Q: What does HSE06 give for P migration by the interstitial mechanism in GaSb (zinc-blende, charge +1)?
A: The migration energy for three-dimensional diffusion is 0.71 eV.

Task: estimate the r2SCAN+rVV10 result for the (101̄1) In₃Bi₃S₈ surface (#166) (half a layer of Bi termination above In).
Answer: E_surf 0.3 J m⁻²

Q: What does r2SCAN+rVV10 give for AgC₃N₂H₆S (#2)?
A: The theoretical band gap of the monolayer is 3.48 eV and the theoretical smallest direct gap of the isolated layer is 3.78 eV.

Q: What does r2SCAN+U give for the (110) trirutile-type Ta₂NiO₆ surface (2 O termination above O)?
A: The E_surf is 1.2 J m⁻².

Q: What does r2SCAN+rVV10 with HSE06 band edges give for As(P) in black P (#64) (in the growth that favours it most)?
A: The formation energy (charge 0, Fermi level at VBM) is 0.10 eV.

Task: estimate the r²SCAN result for the (110) AgGeNbO₅ surface (#15) (O termination above AgGeO).
Answer: shift of the outer O atoms toward the vacuum, relative to the slab midplane -0.14 Å

Q: What does r²SCAN give for the (114) MnSrAsF surface (#129) (As termination above Sr)?
A: The average surface stress (fxx + fyy)/2 (positive in tension) is 0.7 N/m.

Task: estimate the r²SCAN result for the (112̄0) CrHfC surface (#189) (half a layer of Cr termination above 2 Cr).
Answer: WF 3.9 eV

Q: What does r²SCAN give for the (112) CuZrGeAs surface (#129) (As termination above Zr)?
A: The E_surf is 1.2 J m⁻².

Task: estimate the r²SCAN result for the (001) Ir₂TbSi₂ surface (#139) (half a layer of Tb termination above Si).
Answer: WF 2.8 eV

Task: estimate the r²SCAN result for the (001) surface of SrCaN2 (C2/m) (ending in Ca over N).
Answer: E_surf 0.7 J m⁻²

Q: What does r2SCAN+rVV10 with HSE06 band edges give for Va(Ag) in C₆H₄Ag₂N₂O₅ (#14) (site 4e at 0.02 0.11 0.47, in equilibrium with the phases into which the crystal would decompose) (remark: further charges may be stable)?
A: The E_form (EF at midgap) is 0.60 eV.

Task: estimate the r²SCAN result for neutral Va(As) in Pt₅MgAs (#123) (As-rich).
Answer: defect formation energy 3.4 eV

Q: What does r²SCAN give for the (001) surface of CuGaAl4Se8 (P-42m) (ending in half a plane of Cu over 2 Se)?
A: The E_surf is 0.2 J m⁻².

Q: What does HSE06 give for a randomly substituted solid solution of Gd₀.₇₅In₁.₂₅O₃ (#206)?
A: The theoretical Eg is 3.4 eV.

Task: estimate the r²SCAN result for the (1̄11) CaCO₃ surface (#2) (2 O termination above O).
Answer: shift of the outer O atoms toward the vacuum, relative to the slab midplane -0.07 Å

Q: What does r²SCAN give for the (001) AlSiO₄H surface (#14) (O termination above SiH)?
A: The shift of the outer O atoms toward the vacuum, relative to the slab midplane is 0.04 Å.

Q: What does r²SCAN give for neutral Va(Hf) in HfLa₆O₁₂ (#148) (Hf-rich)?
A: The defect formation energy is 11.3 eV.

Task: estimate the r²SCAN result for the (001) RuTiYSi₂ surface (#119) (half a layer of Y termination above Si).
Answer: WF 2.6 eV

Task: estimate the r2SCAN+U result for the (100) βI-CoLi₂SiO₄ surface (LiCoO₂ termination above SiO).
Answer: shift of the outer O atoms toward the vacuum, relative to the slab midplane -0.04 Å, shift of the outer Li atoms toward the vacuum, relative to the slab midplane -0.14 Å and shift of the outer Co atoms toward the vacuum, relative to the slab midplane -0.26 Å

Task: estimate the r²SCAN result for the (100) ZnCdGe₂P₄ surface (#82) (2 P termination above CdZnGe₂).
Answer: shift of the outer P atoms toward the vacuum, relative to the slab midplane -0.04 Å

Task: estimate the r²SCAN result for the (112) Ga₅PtU surface (#123) (2 Ga termination above UPtGa).
Answer: E_surf 1.2 J m⁻²

Q: What does r²SCAN give for the (001) In₈MgLa₂ surface (#123) (2 In termination above LaIn)?
A: The WF is 4.0 eV.

Q: What does r2SCAN with HSE06 band edges give for As(F) in ZnBaAsF (#129)?
A: The number of unpaired electrons (q = +1) is 1 and the number of unpaired electrons (q = 0) is 0.00.

Task: estimate the r²SCAN result for Gd3CuO6 (P-1).
Answer: magnetic moment 0.0 μ_B/atom

Q: What does r2SCAN+U give for the (111̄) CoY₂F₈ surface (#12) (F termination above YF, F and F, from the bulk band edges)?
A: The IP is 6.8 eV.

Task: estimate the r²SCAN result for the (101̄0) PdCaTeO₆ surface (#163) (Pd (out of PdTe) termination above half a layer of O, half a layer of O, Te (out of PdTe) and Ca₂O₄).
Answer: average surface stress (fxx + fyy)/2 (positive in tension) -0.5 N/m

Q: What does r2SCAN with HSE06 band edges give for Mg(Al) in AlN (#136) (remark: further charges may be stable)?
A: The E(0/−) - E_VBM is 1.13 eV and the E_CBM - E(0/−) is 4.07 eV.
Experimentally, AlN (P63mc) has a defect level above the valence band of 510 meV (for Mg, acceptor, approximate value, optical and electrical measurements). Experimentally, AlN (phase not stated) has a defect level above the valence band of 0.5 eV (for Mg, 10 K, acceptor, approximate, photoluminescence).

Q: What does r²SCAN give for neutral Va(O) in AlBiO₃ (#160) (O-rich) (remark: Another defect let the crystal relax to a form that is 3 meV per atom lower, so the crystal is unstable at 0 K, and these numbers are for the undistorted form)?
A: The defect formation energy (no ionic relaxation) is 5.77 eV and the ΔM_tot is 0.0 μB.

Q: What does r²SCAN give for the (010) Al₉Ir₂ surface (#14) (Al termination above Al)?
A: The E_surf is 1.6 J m⁻².

Task: estimate the r²SCAN result for the (100) Mg₂₃Sr₆ surface (#225) (half a layer of Mg termination above Sr₄Mg₃).
Answer: WF 3.3 eV

Q: What does r²SCAN give for a single Co ↔ Si site swap in Co₃Si (#194) (charge: 0)?
A: The site-exchange energy for two neighboring atoms is 0.07 eV.